Relaxed structures from a DFT study of Ge on In's site at the In core of the perfect 60° dislocation in InP (F-43m)

They can include metastable forms and reference structures, such as a clean host or a free molecule. Learned potentials proposed many of the starting structures, and made any amorphous part.

The defect in the dipole's cell (GeIn287P288, charge -1), relaxed in r2SCAN:
576
Lattice="19.6787 -20.5315 -0.9592 23.5939 20.5315 0.4259 0 0 16.707" pbc="T T T"
P 25.752 -0.466 -0.302
In 28.097 0.458 -0.303
P 23.929 -3.847 -0.054
In 19.051 -2.975 -0.062
P 16.71 -3.884 0.041
In 26.34 -2.981 -0.04
P 21.708 -7.257 0.126
P 29.088 -7.18 0.145
In 24.114 -6.405 0.096
P 31.564 -3.541 0.108
P 21.522 -17.531 0.206
In 23.978 -16.657 0.201
P 24.139 -14.089 0.223
In 26.585 -13.253 0.231
P 26.643 -10.667 0.195
In 21.775 -9.816 0.201
In 29.077 -9.791 0.221
In 16.905 -6.422 0.207
In 31.511 -6.191 0.202
P 11.421 -0.636 0.237
In 16.814 -16.678 0.26
P 16.948 -14.127 0.331
In 19.342 -13.241 0.26
P 19.376 -10.686 0.26
In 14.62 -9.856 0.395
P 14.551 -7.326 0.407
In 34.171 -2.801 0.427
P 12.244 -10.724 0.532
In 12.062 -3.089 0.451
In 9.825 -6.622 0.639
P 42.16 -0.468 0.574
In 37.479 0.441 0.613
P 38.017 2.954 0.746
P 7.411 -7.339 0.765
P 9.803 -4.133 0.798
P 34.988 -0.295 0.75
In 5.357 -2.936 0.928
In 31.558 0.723 0.942
In 33.422 4.033 0.925
In 35.853 7.29 0.881
P 33.447 6.544 1.011
P 6.043 -0.45 1.137
In 1.332 0.466 1.099
In 31.015 10.674 1.108
In 8.575 0.384 1.162
P 9.215 2.899 1.194
P 31.062 3.237 1.184
In 28.654 7.36 1.213
P 28.612 9.885 1.225
In 11.797 3.61 1.283
P 11.774 6.259 1.26
P 26.305 6.422 1.326
In 14.187 7.218 1.328
P 14.205 9.835 1.263
P 21.484 9.815 1.347
In 16.642 10.683 1.327
In 23.883 10.692 1.315
P 16.723 13.267 1.322
P 23.949 13.25 1.344
In 26.344 14.152 1.298
In 26.454 3.872 1.381
P 19.113 6.393 1.393
In 21.519 7.251 1.384
In 19.171 14.099 1.363
P 19.401 16.66 1.418
P 26.543 16.702 1.389
In 21.86 17.547 1.43
P 14.924 -0.556 1.473
P 16.856 2.957 1.454
P 24.105 2.961 1.499
In 19.265 3.826 1.49
In 17.264 0.405 1.642
P 22.157 -0.462 1.744
P 29.4 -0.34 1.819
In 24.524 0.425 1.752
P 20.278 -3.853 2.047
In 22.661 -2.989 2.01
P 27.673 -3.791 2.08
In 15.5 -3.008 2.111
In 30.093 -2.814 2.115
P 25.372 -7.24 2.196
In 20.482 -6.405 2.208
In 27.793 -6.363 2.214
P 17.94 -17.569 2.34
In 20.357 -16.66 2.299
P 20.523 -14.101 2.342
In 22.94 -13.231 2.311
P 22.99 -10.666 2.29
P 30.277 -10.717 2.322
In 25.411 -9.813 2.275
P 18.103 -7.286 2.295
P 32.725 -7.149 2.307
In 15.776 -13.267 2.429
In 18.176 -9.836 2.352
In 35.196 -6.369 2.441
P 15.795 -10.722 2.47
In 13.36 -6.488 2.508
P 13.221 -3.966 2.518
P 35.388 -3.792 2.479
In 11.045 -9.921 2.636
In 37.908 -2.989 2.55
P 11.014 -7.412 2.709
P 38.597 -0.491 2.673
In 41.036 0.431 2.665
Ge 33.805 0.698 2.659
In 36.906 3.853 2.839
In 6.286 -6.448 2.873
In 8.775 -3.178 2.915
P 34.516 2.969 2.948
P 6.374 -3.911 2.997
P 36.982 6.392 2.952
In 32.242 7.354 3.106
P 2.456 -0.429 3.185
In 4.924 0.461 3.222
P 5.482 2.993 3.248
P 32.217 9.871 3.179
P 9.527 -0.736 3.281
In 7.992 3.798 3.278
In 29.897 4.046 3.252
P 8.105 6.384 3.283
P 29.848 6.566 3.293
In 10.57 7.193 3.336
In 27.442 10.73 3.325
In 13.002 10.759 3.335
In 13.561 0.257 3.437
P 13.139 2.841 3.394
P 15.45 6.374 3.433
In 25.112 7.278 3.417
P 17.858 9.818 3.422
P 25.065 9.831 3.4
In 20.281 10.668 3.436
P 20.362 13.234 3.448
P 27.478 13.268 3.377
In 22.78 14.112 3.441
P 27.618 3.028 3.5
In 15.555 3.785 3.511
P 22.731 6.397 3.479
In 17.873 7.24 3.472
P 23.01 16.669 3.51
In 25.431 17.59 3.49
P 20.514 2.969 3.599
In 22.898 3.841 3.572
P 18.541 -0.458 3.775
In 20.915 0.424 3.797
In 28.1 0.526 3.798
P 25.769 -0.451 3.871
P 23.932 -3.841 4.124
In 19.05 -2.976 4.115
In 26.342 -2.969 4.129
P 16.709 -3.886 4.217
P 21.71 -7.256 4.303
P 29.089 -7.18 4.317
In 24.115 -6.401 4.271
P 31.56 -3.547 4.258
P 21.519 -17.532 4.382
In 16.795 -16.683 4.431
In 23.977 -16.657 4.378
P 24.139 -14.089 4.399
In 26.585 -13.253 4.407
In 19.337 -13.243 4.433
P 19.375 -10.687 4.436
P 26.643 -10.666 4.371
In 21.774 -9.816 4.376
In 29.078 -9.792 4.396
In 16.903 -6.425 4.383
In 31.513 -6.198 4.367
P 11.423 -0.637 4.414
P 16.941 -14.13 4.507
In 34.174 -2.824 4.521
In 14.616 -9.862 4.569
P 14.548 -7.331 4.582
In 12.063 -3.09 4.628
P 34.897 -0.292 4.582
P 12.239 -10.734 4.705
P 42.154 -0.469 4.747
In 37.422 0.445 4.713
In 9.825 -6.623 4.816
P 7.411 -7.34 4.943
P 37.989 2.954 4.926
P 9.803 -4.133 4.975
In 5.358 -2.937 5.106
In 33.44 3.989 5.072
In 35.846 7.279 5.055
P 33.442 6.509 5.153
P 6.049 -0.452 5.313
In 8.579 0.383 5.339
In 1.328 0.466 5.276
P 31.064 3.207 5.323
In 31.016 10.673 5.285
P 9.217 2.899 5.371
P 11.774 6.259 5.437
In 28.653 7.362 5.388
P 14.206 9.835 5.438
P 28.612 9.887 5.405
In 11.798 3.61 5.46
P 26.303 6.432 5.511
In 14.188 7.218 5.504
P 21.483 9.814 5.526
In 16.641 10.685 5.504
In 23.883 10.691 5.494
P 23.95 13.249 5.523
P 16.722 13.271 5.493
In 19.171 14.097 5.537
In 26.344 14.151 5.479
P 16.856 2.957 5.632
In 26.438 3.886 5.581
P 19.112 6.393 5.571
In 21.518 7.251 5.564
P 19.402 16.658 5.595
P 26.545 16.7 5.567
In 21.86 17.545 5.604
P 14.923 -0.557 5.651
P 24.098 2.964 5.682
In 19.264 3.826 5.668
In 17.263 0.404 5.821
P 22.162 -0.458 5.922
P 29.292 -0.421 5.942
In 24.53 0.43 5.92
P 20.281 -3.849 6.224
In 22.663 -2.985 6.187
In 31.398 0.851 6.153
P 27.677 -3.798 6.254
In 15.5 -3.009 6.287
In 30.12 -2.883 6.302
P 25.372 -7.241 6.371
In 20.486 -6.4 6.385
In 27.794 -6.372 6.389
P 17.928 -17.57 6.51
In 20.349 -16.66 6.472
P 20.519 -14.102 6.516
In 22.937 -13.232 6.487
P 22.989 -10.666 6.466
P 30.278 -10.715 6.497
In 18.185 -9.825 6.529
In 25.411 -9.814 6.451
P 18.107 -7.278 6.472
P 32.726 -7.144 6.479
In 15.797 -13.241 6.608
P 15.804 -10.702 6.647
In 35.193 -6.344 6.602
P 35.374 -3.753 6.623
In 13.359 -6.49 6.684
P 13.222 -3.969 6.694
In 37.903 -2.979 6.72
In 11.046 -9.925 6.811
P 38.535 -0.469 6.803
In 41 0.433 6.82
P 11.014 -7.415 6.885
In 34.036 0.665 6.878
In 36.937 3.911 7.034
In 6.285 -6.449 7.05
In 8.775 -3.179 7.093
P 37.007 6.439 7.132
P 6.373 -3.912 7.176
P 34.552 3.141 7.163
In 32.265 7.331 7.269
P 32.222 9.852 7.347
P 2.464 -0.431 7.354
In 4.929 0.462 7.396
P 5.484 2.994 7.423
In 29.918 4.049 7.436
P 9.525 -0.736 7.46
In 7.993 3.799 7.454
P 8.107 6.385 7.459
P 29.863 6.559 7.461
In 10.571 7.195 7.511
In 27.442 10.727 7.507
In 13.004 10.762 7.51
In 13.559 0.257 7.614
P 13.138 2.841 7.572
P 15.449 6.374 7.61
In 17.872 7.24 7.649
In 25.111 7.283 7.603
P 17.858 9.817 7.597
P 25.063 9.834 7.582
In 20.28 10.669 7.614
P 20.361 13.234 7.624
P 27.478 13.266 7.557
In 22.778 14.112 7.618
P 27.641 3.014 7.673
In 15.554 3.785 7.688
P 22.73 6.399 7.66
P 23.01 16.669 7.686
In 25.431 17.59 7.666
P 20.513 2.971 7.779
In 22.895 3.842 7.757
P 18.542 -0.455 7.952
P 25.765 -0.463 8.047
In 20.916 0.427 7.974
In 28.088 0.507 8.004
P 23.935 -3.843 8.3
In 19.051 -2.974 8.292
In 26.349 -2.982 8.31
In 24.117 -6.402 8.449
P 16.71 -3.883 8.394
P 26.643 -10.667 8.547
P 21.711 -7.254 8.479
P 29.089 -7.183 8.495
In 31.516 -6.212 8.549
P 31.575 -3.56 8.452
P 21.519 -17.53 8.552
In 16.803 -16.682 8.612
In 23.977 -16.656 8.551
P 24.139 -14.088 8.574
In 26.585 -13.253 8.582
In 19.342 -13.241 8.612
P 19.378 -10.685 8.612
In 21.777 -9.814 8.553
In 29.078 -9.795 8.573
In 16.905 -6.421 8.56
P 11.421 -0.639 8.592
P 16.948 -14.127 8.685
In 14.618 -9.856 8.748
In 34.206 -2.878 8.736
P 14.55 -7.325 8.76
In 12.062 -3.092 8.804
P 12.241 -10.724 8.885
P 42.157 -0.465 8.89
P 35.019 -0.406 8.943
In 37.487 0.436 8.927
In 9.825 -6.626 8.992
P 7.412 -7.349 9.116
P 37.999 2.958 9.11
P 9.803 -4.137 9.151
In 35.85 7.289 9.24
In 5.356 -2.937 9.283
In 33.442 4.031 9.291
In 1.331 0.468 9.437
P 33.439 6.544 9.354
P 6.043 -0.451 9.493
In 8.574 0.383 9.517
P 9.215 2.899 9.548
P 31.087 3.163 9.504
In 31.021 10.662 9.455
In 11.796 3.611 9.636
P 11.773 6.259 9.613
In 28.664 7.341 9.57
P 14.204 9.836 9.614
P 28.618 9.869 9.579
P 26.31 6.42 9.685
In 14.187 7.219 9.68
In 21.517 7.254 9.744
P 21.48 9.817 9.705
In 16.639 10.692 9.673
In 23.88 10.694 9.675
P 16.715 13.279 9.656
P 23.946 13.253 9.703
In 19.166 14.102 9.709
In 26.34 14.155 9.656
P 26.541 16.704 9.746
P 14.923 -0.555 9.827
P 16.856 2.959 9.81
In 19.263 3.83 9.848
In 26.459 3.873 9.765
P 19.11 6.397 9.75
P 19.397 16.663 9.763
In 21.857 17.549 9.777
P 24.111 2.962 9.856
In 17.264 0.406 9.997
P 22.165 -0.458 10.097
P 29.333 -0.412 10.128
In 24.533 0.428 10.103
P 20.282 -3.848 10.4
P 27.681 -3.798 10.435
In 22.665 -2.985 10.364
In 31.466 0.82 10.429
P 25.374 -7.24 10.549
In 15.5 -3.006 10.464
In 30.126 -2.884 10.488
In 20.362 -16.656 10.648
P 22.992 -10.664 10.643
In 25.414 -9.813 10.629
P 18.109 -7.276 10.649
In 20.487 -6.399 10.561
In 27.797 -6.373 10.569
P 17.947 -17.563 10.687
P 20.527 -14.098 10.693
In 22.943 -13.229 10.664
P 30.275 -10.719 10.675
In 18.187 -9.823 10.705
P 32.725 -7.154 10.662
In 15.801 -13.239 10.785
P 15.806 -10.7 10.824
In 35.199 -6.383 10.792
P 35.395 -3.811 10.827
In 13.36 -6.487 10.862
P 13.222 -3.966 10.871
In 37.911 -2.988 10.901
In 11.046 -9.921 10.991
P 38.639 -0.497 10.974
In 41.068 0.435 10.992
P 11.014 -7.411 11.063
In 34.115 0.652 11.133
In 6.288 -6.453 11.224
In 36.941 3.913 11.218
In 8.776 -3.18 11.268
P 37.011 6.441 11.313
P 6.375 -3.916 11.35
P 34.556 3.148 11.364
P 2.443 -0.423 11.533
In 32.255 7.353 11.465
P 32.218 9.869 11.532
P 9.526 -0.737 11.635
In 4.915 0.463 11.573
P 5.48 2.994 11.599
In 7.99 3.798 11.63
In 29.949 4.012 11.641
P 8.104 6.384 11.636
P 29.869 6.531 11.64
P 13.138 2.843 11.748
In 10.569 7.192 11.689
In 27.444 10.727 11.674
In 13.001 10.755 11.689
P 27.479 13.265 11.728
In 13.559 0.258 11.791
P 15.448 6.378 11.787
P 22.733 6.397 11.833
In 17.869 7.25 11.826
In 25.116 7.275 11.777
P 17.851 9.83 11.776
P 25.066 9.828 11.754
In 20.276 10.676 11.791
P 20.353 13.243 11.802
In 22.772 14.12 11.795
In 25.425 17.595 11.843
P 27.655 2.998 11.853
In 15.553 3.788 11.865
In 22.904 3.84 11.933
P 23.001 16.678 11.864
P 20.519 2.971 11.954
P 18.544 -0.455 12.128
P 25.768 -0.466 12.223
In 20.918 0.427 12.15
In 28.102 0.486 12.2
P 23.934 -3.844 12.477
In 19.052 -2.973 12.468
In 26.348 -2.984 12.493
In 24.117 -6.403 12.626
P 16.711 -3.882 12.571
P 31.583 -3.556 12.634
P 21.521 -17.53 12.733
In 23.978 -16.657 12.73
P 26.643 -10.667 12.725
In 21.778 -9.813 12.73
P 21.711 -7.254 12.656
P 29.09 -7.183 12.675
In 16.905 -6.421 12.737
In 31.517 -6.206 12.73
In 16.818 -16.677 12.788
P 24.139 -14.089 12.753
In 26.585 -13.253 12.76
In 19.348 -13.238 12.789
P 19.38 -10.683 12.789
In 29.078 -9.794 12.751
P 11.421 -0.636 12.769
P 16.956 -14.124 12.861
In 14.618 -9.856 12.925
P 14.55 -7.325 12.937
In 34.222 -2.89 12.916
In 12.063 -3.09 12.981
P 12.241 -10.725 13.063
P 35.186 -0.47 13.112
P 42.145 -0.459 13.101
In 37.6 0.426 13.08
In 9.826 -6.623 13.17
P 7.412 -7.343 13.296
P 9.804 -4.134 13.329
P 38.023 2.959 13.283
In 35.846 7.287 13.417
In 5.357 -2.937 13.456
In 33.409 4.032 13.477
P 33.434 6.546 13.538
In 1.323 0.469 13.63
In 31.018 10.669 13.64
P 6.041 -0.45 13.665
In 8.573 0.383 13.691
P 9.214 2.899 13.724
P 31.074 3.136 13.731
In 28.659 7.351 13.732
P 28.616 9.877 13.748
In 11.796 3.611 13.813
P 11.773 6.259 13.791
P 14.204 9.837 13.794
In 23.882 10.694 13.846
In 26.342 14.153 13.829
In 26.474 3.86 13.946
P 19.111 6.397 13.922
P 26.313 6.411 13.859
In 14.187 7.22 13.859
In 21.518 7.254 13.916
P 21.482 9.817 13.877
In 16.638 10.694 13.863
P 16.712 13.282 13.862
P 23.947 13.253 13.874
In 19.163 14.104 13.895
P 26.542 16.703 13.919
P 14.924 -0.555 14.003
P 16.856 2.959 13.985
P 24.117 2.962 14.032
In 19.264 3.829 14.02
P 19.394 16.667 13.955
In 21.853 17.555 13.961
In 17.264 0.406 14.173
P 22.165 -0.458 14.272
P 29.321 -0.409 14.326
In 24.535 0.428 14.279
In 22.664 -2.986 14.54
In 31.54 0.711 14.523
P 20.281 -3.848 14.576
P 27.677 -3.802 14.614
In 15.501 -3.007 14.641
P 25.371 -7.244 14.726
In 20.486 -6.399 14.738
In 27.793 -6.373 14.747
In 30.118 -2.864 14.659
In 20.361 -16.658 14.829
In 22.941 -13.231 14.842
P 22.99 -10.666 14.821
In 25.411 -9.816 14.806
P 18.108 -7.277 14.825
P 32.725 -7.144 14.845
P 17.945 -17.567 14.87
P 20.524 -14.1 14.873
P 30.277 -10.715 14.854
In 18.187 -9.824 14.881
In 15.802 -13.241 14.959
P 15.806 -10.701 15.001
In 13.361 -6.486 15.039
In 35.191 -6.35 14.994
P 13.223 -3.965 15.048
P 35.372 -3.762 15.056
In 37.9 -2.976 15.086
In 11.047 -9.919 15.168
P 11.015 -7.41 15.24
P 38.586 -0.479 15.222
In 41.031 0.434 15.207
In 34.175 0.632 15.201
In 6.285 -6.448 15.401
In 8.775 -3.178 15.445
In 36.939 3.907 15.384
P 6.373 -3.911 15.527
P 34.557 3.137 15.524
P 37.014 6.436 15.485
In 32.251 7.351 15.648
P 2.454 -0.427 15.712
P 32.221 9.87 15.713
P 9.525 -0.735 15.811
In 4.922 0.462 15.75
P 5.482 2.994 15.777
In 7.992 3.799 15.808
In 29.939 4.067 15.804
P 8.106 6.385 15.814
P 29.851 6.578 15.815
In 27.443 10.725 15.85
P 13.138 2.842 15.925
In 10.57 7.195 15.866
In 25.116 7.278 15.945
P 25.065 9.83 15.927
In 13.002 10.763 15.868
P 27.479 13.265 15.904
In 13.56 0.258 15.967
P 27.667 2.988 16.034
In 15.554 3.786 16.041
P 15.45 6.375 15.963
P 22.733 6.396 16.007
In 17.872 7.241 16.001
P 17.858 9.819 15.952
In 20.28 10.671 15.967
P 20.36 13.237 15.977
In 22.777 14.116 15.97
P 23.007 16.674 16.039
In 25.429 17.592 16.019
P 20.515 2.97 16.127
In 22.899 3.839 16.103
P 18.543 -0.456 16.304
In 20.918 0.426 16.325
